Relaxed structures from a DFT study of interstitial Zn at the P core of the 30° Shockley partial in GaP (F-43m)

They can include metastable forms and reference structures, such as a clean host or a free molecule. Learned potentials proposed many of the starting structures, and made any amorphous part.

The defect in the dipole's cell (Ga288P288Zn, charge +2), relaxed in r2SCAN:
577
Lattice="20.6184 -18.908 0.9328 19.5518 18.908 -0.8187 0 0 15.4207" pbc="T T T"
P 12.024 9.065 -0.343
Ga 27.622 9.824 -0.275
P 16.543 5.9 -0.175
Ga 25.445 6.668 -0.196
P 18.743 9.034 -0.155
P 25.413 9.028 -0.2
Ga 14.273 9.836 -0.223
Ga 20.971 9.81 -0.15
P 14.288 12.196 -0.197
P 21.077 2.741 -0.067
Ga 16.631 3.548 -0.114
Ga 23.295 3.528 -0.092
P 23.227 5.886 -0.145
Ga 18.779 6.677 -0.143
P 20.964 12.171 -0.117
Ga 23.183 12.945 -0.146
Ga 16.53 12.973 -0.125
P 23.196 15.309 -0.074
Ga 14.668 0.394 0.036
Ga 21.19 0.383 0.044
P 16.587 15.332 -0.042
Ga 18.825 16.13 -0.017
P 12.508 -0.442 0.093
Ga 25.829 -2.746 0.229
Ga 12.507 -2.813 0.271
P 28.168 -6.669 0.389
P 30.425 -3.449 0.389
Ga 10.309 -6.051 0.46
Ga 30.408 -5.832 0.481
P 10.337 -3.712 0.458
P 8.066 -6.735 0.571
Ga 5.845 -2.828 0.677
Ga 32.692 -2.7 0.827
P 5.884 -0.437 0.793
Ga 3.727 0.412 0.919
P 39.637 -0.409 1.062
Ga 37.431 0.396 1.12
P 32.867 -0.356 1.229
P 4.023 2.764 1.155
Ga 6.244 3.588 1.229
Zn 8.8 1.817 1.284
P 6.377 5.927 1.329
Ga 33.162 3.603 1.442
P 9.246 -0.558 1.479
P 33.199 5.953 1.478
Ga 8.629 6.683 1.515
P 30.953 2.885 1.609
Ga 28.761 6.726 1.61
P 28.744 9.075 1.631
Ga 10.898 9.869 1.562
P 11.035 2.71 1.658
Ga 13.339 3.572 1.729
P 13.172 5.912 1.662
P 26.562 5.9 1.723
Ga 15.426 6.69 1.741
P 15.39 9.046 1.719
Ga 24.303 9.804 1.736
P 17.735 2.746 1.84
P 24.41 2.745 1.839
Ga 19.963 3.531 1.849
Ga 26.619 3.536 1.776
P 19.891 5.888 1.793
Ga 22.117 6.668 1.784
P 22.081 9.028 1.774
Ga 17.63 9.823 1.771
P 17.635 12.183 1.805
P 24.29 12.167 1.766
Ga 19.865 12.964 1.822
P 28.887 -0.393 1.882
Ga 24.54 0.386 1.936
P 19.909 15.327 1.903
Ga 22.131 16.12 1.885
P 15.661 -0.402 2.025
P 22.327 -0.406 1.972
Ga 11.402 0.326 1.975
Ga 17.877 0.391 1.988
P 18.007 -16.144 2.123
Ga 20.223 -15.342 2.092
P 20.236 -3.545 2.105
Ga 15.788 -2.764 2.128
Ga 22.461 -2.761 2.109
P 20.29 -12.983 2.167
Ga 15.86 -12.183 2.223
Ga 22.514 -12.19 2.179
P 15.867 -9.826 2.245
P 22.546 -9.833 2.204
Ga 18.086 -9.045 2.204
Ga 24.779 -9.048 2.248
P 18.068 -6.686 2.186
P 24.777 -6.689 2.22
Ga 20.291 -5.903 2.171
P 13.578 -3.562 2.216
P 26.974 -3.536 2.198
Ga 29.205 -2.709 2.239
Ga 30.939 0.627 2.242
Ga 13.616 -5.927 2.261
Ga 27.013 -5.894 2.29
Ga 9.16 -2.926 2.326
P 29.279 -9.855 2.396
Ga 11.418 -9.078 2.37
P 11.404 -6.72 2.399
P 31.533 -6.664 2.444
Ga 6.953 -5.977 2.514
P 6.95 -3.606 2.568
Ga 33.786 -5.908 2.654
P 33.836 -3.548 2.736
Ga 6.953 0.362 2.714
Ga 36.1 -2.777 2.828
P 2.725 -0.414 2.863
Ga 0.52 0.401 2.919
P 36.335 -0.419 3.029
Ga 34.141 0.363 3.126
P 7.456 2.704 3.149
P 34.247 2.753 3.327
Ga 32.096 6.72 3.425
Ga 29.887 3.694 3.548
P 9.772 5.853 3.468
P 29.859 6.018 3.539
P 12.017 9.048 3.515
Ga 9.849 3.488 3.563
Ga 12.029 6.676 3.574
Ga 14.264 9.833 3.637
Ga 27.633 9.826 3.577
P 14.367 2.739 3.714
P 27.729 2.755 3.697
P 16.537 5.891 3.685
P 23.233 5.889 3.709
Ga 18.774 6.673 3.714
Ga 25.451 6.677 3.656
P 18.743 9.031 3.7
P 25.418 9.037 3.654
Ga 20.972 9.812 3.706
P 14.277 12.197 3.662
P 20.973 12.174 3.738
Ga 16.52 12.971 3.735
Ga 23.195 12.952 3.713
Ga 27.804 0.372 3.826
P 21.081 2.742 3.786
Ga 16.616 3.535 3.75
Ga 23.297 3.529 3.761
P 16.57 15.331 3.824
P 23.232 15.32 3.785
Ga 18.805 16.128 3.845
P 19.01 -0.404 3.907
P 25.607 -0.406 3.903
Ga 14.498 0.384 3.926
Ga 21.219 0.386 3.89
P 21.323 -16.14 4.016
Ga 23.548 -15.33 4.031
Ga 19.12 -2.761 4.024
P 12.246 -0.428 4.045
Ga 16.898 -15.348 4.067
P 16.959 -12.984 4.135
P 23.632 -12.976 4.11
Ga 19.176 -12.193 4.103
P 19.197 -9.833 4.129
Ga 21.422 -9.046 4.128
P 21.41 -6.688 4.108
Ga 16.956 -5.909 4.115
Ga 23.641 -5.907 4.133
P 16.905 -3.55 4.053
P 23.589 -3.551 4.059
Ga 12.452 -2.787 4.134
Ga 25.818 -2.755 4.092
Ga 25.862 -12.182 4.18
P 25.913 -9.824 4.191
Ga 14.758 -9.054 4.184
P 14.74 -6.697 4.173
P 28.171 -6.663 4.244
P 30.44 -3.444 4.239
P 12.546 -9.843 4.266
Ga 28.156 -9.035 4.298
Ga 10.259 -5.91 4.314
Ga 30.413 -5.828 4.335
P 10.222 -3.5 4.33
P 8.06 -6.721 4.427
Ga 5.904 -2.836 4.557
Ga 32.729 -2.731 4.67
P 6.125 -0.461 4.719
Ga 31.008 0.624 4.723
Ga 3.884 0.393 4.775
P 39.574 -0.41 4.934
Ga 37.371 0.399 5.003
P 4.075 2.757 5.007
P 33.059 -0.413 5.074
Ga 6.297 3.577 5.157
P 6.392 5.922 5.171
Ga 33.184 3.608 5.277
P 33.207 5.956 5.333
P 30.989 2.869 5.426
Ga 8.645 6.681 5.368
Ga 10.897 9.871 5.418
P 10.965 2.668 5.542
P 13.158 5.882 5.525
Ga 28.755 6.732 5.49
P 28.742 9.079 5.494
Ga 13.219 3.521 5.609
Ga 26.61 3.54 5.612
P 19.892 5.887 5.647
P 26.557 5.902 5.578
Ga 15.408 6.675 5.597
Ga 22.117 6.665 5.636
P 15.386 9.035 5.573
P 22.079 9.024 5.629
Ga 17.626 9.816 5.625
Ga 24.3 9.798 5.593
P 24.286 12.156 5.628
P 29.066 -0.342 5.728
P 17.739 2.745 5.694
P 24.403 2.744 5.695
Ga 19.965 3.53 5.703
P 17.636 12.177 5.656
Ga 19.865 12.963 5.674
Ga 22.133 16.124 5.733
P 15.681 -0.407 5.826
P 22.305 -0.409 5.842
Ga 17.889 0.39 5.809
Ga 24.508 0.386 5.816
P 19.912 15.326 5.75
P 17.992 -16.142 5.983
Ga 20.212 -15.339 5.953
P 20.286 -12.98 6.024
Ga 22.51 -12.184 6.038
P 18.066 -6.686 6.047
Ga 20.289 -5.904 6.03
P 13.58 -3.571 6.042
P 20.233 -3.547 5.966
Ga 15.786 -2.768 5.969
Ga 22.456 -2.764 5.968
Ga 11.175 0.348 6.047
Ga 15.866 -12.18 6.077
P 15.868 -9.824 6.105
P 22.547 -9.827 6.06
Ga 18.087 -9.044 6.062
Ga 24.78 -9.039 6.108
P 24.784 -6.68 6.076
Ga 13.62 -5.933 6.101
Ga 27.023 -5.881 6.144
P 26.996 -3.518 6.05
Ga 29.234 -2.676 6.087
P 29.282 -9.856 6.248
Ga 11.418 -9.083 6.193
P 11.407 -6.729 6.189
P 31.53 -6.662 6.301
Ga 6.948 -5.99 6.383
Ga 9.15 -2.895 6.38
Ga 33.781 -5.905 6.519
P 6.948 -3.639 6.465
P 33.823 -3.544 6.615
Ga 36.082 -2.765 6.695
P 2.739 -0.409 6.671
Ga 0.537 0.404 6.732
Ga 7.084 0.414 6.722
P 36.264 -0.402 6.926
Ga 34.053 0.422 7.049
P 7.469 2.738 7.033
P 9.153 -0.6 7.064
P 34.234 2.787 7.195
P 9.771 5.857 7.324
Ga 32.088 6.724 7.278
Ga 9.766 3.483 7.367
Ga 29.894 3.59 7.383
P 29.874 5.949 7.385
Ga 12.019 6.68 7.423
P 12.018 9.051 7.369
Ga 27.622 9.819 7.435
P 27.711 2.771 7.542
P 16.541 5.898 7.537
Ga 25.444 6.666 7.514
P 25.412 9.024 7.51
Ga 14.266 9.829 7.49
P 14.285 12.192 7.514
Ga 27.881 0.419 7.619
P 14.385 2.742 7.557
P 21.077 2.739 7.643
Ga 16.614 3.544 7.601
Ga 23.294 3.526 7.618
P 23.226 5.885 7.566
Ga 18.775 6.675 7.568
P 18.742 9.033 7.555
Ga 20.97 9.811 7.56
P 20.966 12.171 7.594
Ga 23.185 12.949 7.567
Ga 16.527 12.97 7.586
P 23.205 15.311 7.641
P 25.668 -0.394 7.729
P 16.585 15.33 7.67
Ga 18.822 16.129 7.696
P 12.479 -0.447 7.843
P 18.972 -0.402 7.769
Ga 14.637 0.396 7.756
Ga 21.188 0.382 7.753
P 21.332 -16.139 7.861
Ga 16.898 -15.343 7.931
Ga 23.562 -15.335 7.879
P 16.888 -3.546 7.91
P 23.598 -3.545 7.913
Ga 19.107 -2.76 7.88
Ga 25.829 -2.746 7.94
P 16.958 -12.981 7.993
P 23.638 -12.979 7.957
Ga 19.177 -12.192 7.961
Ga 25.874 -12.196 8.035
P 19.2 -9.832 7.985
P 25.915 -9.834 8.045
Ga 14.748 -9.052 8.04
Ga 21.425 -9.045 7.986
P 14.725 -6.693 8.031
P 21.416 -6.687 7.964
Ga 16.944 -5.906 7.971
Ga 23.646 -5.903 7.989
Ga 12.496 -2.817 7.985
P 12.527 -9.826 8.121
P 28.168 -6.667 8.099
P 30.425 -3.448 8.099
Ga 28.157 -9.04 8.15
Ga 10.315 -6.068 8.16
Ga 30.408 -5.831 8.192
P 10.347 -3.75 8.162
P 8.07 -6.746 8.283
Ga 5.853 -2.804 8.402
Ga 32.692 -2.699 8.538
P 5.895 -0.421 8.544
Ga 3.747 0.423 8.647
P 39.629 -0.41 8.775
Ga 37.427 0.396 8.831
P 32.866 -0.355 8.939
P 4.053 2.771 8.872
Ga 6.312 3.551 8.942
P 6.385 5.907 9.038
Ga 33.161 3.605 9.153
P 33.198 5.955 9.189
Ga 8.636 6.678 9.211
P 9.219 -0.608 9.328
P 10.997 2.699 9.335
P 30.952 2.886 9.32
Ga 28.76 6.723 9.321
P 28.744 9.07 9.342
Ga 10.896 9.869 9.27
Ga 13.229 3.54 9.441
P 13.17 5.897 9.369
P 26.562 5.898 9.433
Ga 15.413 6.684 9.45
P 15.389 9.042 9.429
Ga 24.302 9.803 9.446
P 17.735 2.746 9.548
P 24.41 2.744 9.549
Ga 26.619 3.535 9.487
P 19.89 5.887 9.502
Ga 22.116 6.667 9.493
P 22.081 9.026 9.483
Ga 17.627 9.821 9.48
P 17.635 12.182 9.515
P 24.293 12.163 9.475
Ga 19.864 12.964 9.532
P 28.887 -0.392 9.593
Ga 24.54 0.386 9.646
Ga 19.961 3.53 9.559
P 19.91 15.327 9.613
Ga 22.132 16.121 9.593
P 15.661 -0.402 9.732
P 22.328 -0.406 9.681
Ga 11.311 0.372 9.69
Ga 17.874 0.391 9.696
P 18.007 -16.143 9.834
Ga 20.225 -15.341 9.804
P 20.236 -3.546 9.815
Ga 15.785 -2.763 9.838
Ga 22.46 -2.762 9.819
P 20.292 -12.983 9.878
Ga 15.859 -12.182 9.934
Ga 22.517 -12.193 9.891
P 22.547 -9.834 9.916
Ga 18.085 -9.044 9.914
P 18.067 -6.686 9.896
P 24.778 -6.692 9.933
Ga 20.29 -5.903 9.882
P 13.579 -3.566 9.926
P 26.973 -3.535 9.909
Ga 29.205 -2.708 9.949
P 15.866 -9.826 9.956
Ga 24.781 -9.052 9.963
Ga 13.616 -5.929 9.971
Ga 27.012 -5.893 10
Ga 9.188 -2.902 10.011
Ga 30.939 0.628 9.953
P 29.28 -9.857 10.104
Ga 11.42 -9.085 10.08
P 11.408 -6.733 10.104
P 31.533 -6.663 10.154
Ga 6.954 -5.974 10.221
P 6.974 -3.618 10.27
Ga 7.218 0.376 10.333
Ga 33.785 -5.907 10.364
P 33.835 -3.548 10.446
Ga 36.098 -2.777 10.538
P 2.715 -0.415 10.569
Ga 0.517 0.402 10.629
P 36.332 -0.419 10.74
Ga 34.139 0.363 10.837
P 7.515 2.696 10.844
P 34.245 2.754 11.038
Ga 32.095 6.722 11.138
Ga 9.787 3.468 11.17
P 9.781 5.847 11.166
P 12.019 9.051 11.222
Ga 29.887 3.694 11.259
P 29.858 6.019 11.251
Ga 12.025 6.679 11.267
Ga 14.264 9.834 11.344
Ga 27.633 9.824 11.286
P 14.368 2.743 11.403
P 27.729 2.755 11.408
P 16.537 5.892 11.391
P 23.233 5.888 11.419
Ga 18.773 6.673 11.423
Ga 25.451 6.676 11.366
P 18.744 9.033 11.409
P 25.418 9.035 11.363
Ga 20.973 9.814 11.415
P 14.278 12.198 11.371
P 20.977 12.177 11.447
Ga 16.52 12.972 11.444
Ga 23.2 12.957 11.418
Ga 27.803 0.372 11.537
P 21.082 2.742 11.494
Ga 16.609 3.535 11.454
Ga 23.297 3.528 11.471
P 16.569 15.332 11.534
P 23.246 15.326 11.489
P 19.013 -0.404 11.614
P 25.607 -0.406 11.614
Ga 14.5 0.392 11.628
Ga 21.221 0.386 11.598
Ga 18.804 16.127 11.553
P 21.327 -16.14 11.727
Ga 23.557 -15.336 11.732
Ga 19.12 -2.761 11.734
P 12.256 -0.422 11.72
Ga 16.897 -15.347 11.777
P 16.958 -12.983 11.845
P 23.636 -12.981 11.822
Ga 19.176 -12.193 11.813
P 19.196 -9.832 11.839
Ga 21.421 -9.046 11.838
P 21.41 -6.688 11.819
Ga 16.955 -5.909 11.825
Ga 23.641 -5.907 11.844
P 16.905 -3.55 11.762
P 23.589 -3.55 11.77
Ga 12.45 -2.782 11.839
Ga 25.818 -2.755 11.803
Ga 25.875 -12.203 11.886
P 25.917 -9.838 11.905
Ga 14.757 -9.054 11.896
P 14.739 -6.698 11.885
P 30.44 -3.444 11.949
P 12.544 -9.84 11.982
Ga 28.156 -9.035 12.001
P 28.17 -6.663 11.953
Ga 10.265 -5.923 12.017
Ga 30.412 -5.828 12.043
P 10.234 -3.53 12.015
P 8.062 -6.726 12.134
Ga 5.921 -2.813 12.238
P 6.156 -0.434 12.316
Ga 32.728 -2.731 12.38
Ga 31.008 0.624 12.434
Ga 3.911 0.385 12.454
P 39.57 -0.411 12.643
Ga 37.369 0.399 12.713
P 4.077 2.746 12.721
Ga 6.309 3.532 12.704
P 33.058 -0.413 12.785
P 6.401 5.885 12.892
Ga 33.183 3.609 12.988
P 33.206 5.957 13.045
Ga 8.642 6.689 13.037
P 30.988 2.87 13.137
Ga 10.898 9.873 13.12
P 10.98 2.671 13.179
P 13.164 5.888 13.223
Ga 28.756 6.734 13.201
P 28.742 9.081 13.206
Ga 13.232 3.528 13.292
Ga 26.61 3.541 13.323
P 26.557 5.904 13.289
Ga 15.413 6.679 13.302
Ga 22.117 6.666 13.346
P 15.388 9.038 13.281
P 22.08 9.025 13.338
Ga 17.628 9.818 13.333
Ga 24.3 9.798 13.301
P 24.286 12.157 13.335
P 29.065 -0.342 13.439
P 17.742 2.746 13.397
P 24.403 2.745 13.406
Ga 19.967 3.531 13.411
P 19.893 5.888 13.356
P 17.638 12.178 13.366
Ga 19.867 12.963 13.382
Ga 22.136 16.122 13.43
P 15.692 -0.407 13.524
Ga 17.897 0.391 13.515
Ga 24.508 0.386 13.527
P 19.915 15.326 13.457
P 22.305 -0.408 13.552
P 17.991 -16.142 13.692
Ga 20.21 -15.339 13.659
P 20.286 -12.98 13.733
Ga 22.51 -12.184 13.743
Ga 20.289 -5.904 13.74
P 13.581 -3.569 13.748
P 20.233 -3.546 13.676
Ga 15.79 -2.767 13.678
Ga 22.456 -2.763 13.678
Ga 11.212 0.359 13.703
Ga 15.865 -12.18 13.788
P 15.868 -9.824 13.816
P 22.547 -9.827 13.77
Ga 18.086 -9.044 13.772
Ga 24.781 -9.042 13.815
P 18.066 -6.686 13.757
P 24.785 -6.682 13.786
Ga 13.62 -5.931 13.812
P 26.995 -3.519 13.761
Ga 29.233 -2.677 13.798
Ga 11.416 -9.076 13.91
P 11.404 -6.719 13.908
Ga 27.022 -5.882 13.854
P 29.28 -9.851 13.953
P 31.53 -6.661 14.01
Ga 9.161 -2.931 14.045
Ga 6.946 -5.988 14.083
Ga 33.782 -5.904 14.228
P 6.947 -3.634 14.157
P 33.824 -3.543 14.325
Ga 7.073 0.356 14.343
Ga 36.083 -2.765 14.405
P 2.747 -0.41 14.355
Ga 0.541 0.402 14.435
P 36.265 -0.402 14.637
P 9.183 -0.618 14.658
Ga 34.053 0.421 14.76
P 7.494 2.714 14.783
P 34.234 2.786 14.904
Ga 9.839 3.599 14.947
P 9.779 5.924 15.028
Ga 32.088 6.725 14.99
Ga 29.894 3.591 15.094
P 29.874 5.95 15.096
Ga 12.047 6.701 15.12
P 14.398 2.74 15.246
Ga 27.881 0.419 15.33
P 27.711 2.772 15.253
P 25.667 -0.394 15.44
P 18.973 -0.401 15.48
P 21.328 -16.141 15.568
Ga 16.898 -15.344 15.64
Ga 23.552 -15.333 15.574
P 16.889 -3.545 15.62
P 23.598 -3.544 15.622
Ga 19.108 -2.759 15.59
P 16.958 -12.981 15.703
P 23.635 -12.979 15.666
Ga 19.176 -12.192 15.67
Ga 25.87 -12.199 15.731
P 19.2 -9.832 15.695
Ga 21.424 -9.045 15.694
P 14.725 -6.691 15.742
P 21.416 -6.686 15.673
Ga 16.945 -5.906 15.682
Ga 23.646 -5.902 15.697
P 12.527 -9.823 15.834
P 25.914 -9.837 15.752
Ga 14.748 -9.051 15.751
Ga 28.155 -9.042 15.858
